First-principles data

formula	system	theory	remark	E<sub>a</sub> from the adsorbed state [eV]	transition-state energy referenced to the reactants at infinite separation [eV]
a-HfO<sub>2</sub> with a surface OH coverage of 6.7 per nm²	reaction Ru(C6H6)(chd) → Ru(C6H6)* + chd (Ru(C6H6)(chd) = (benzene)(1,3-cyclohexadiene)ruthenium), supercell area of 1.19 nm²	optB88-vdW//r²SCAN+rVV10	r2SCAN+rVV10 missed its lab check on barriers; a higher saddle may lie on the way; a lower path may exist; a structure isn't fully relaxed; crowded by its periodic images; one patch of a glass that a learned potential made; the saddle covers only part of the step; the saddle may be that of another motion	2.67	1.33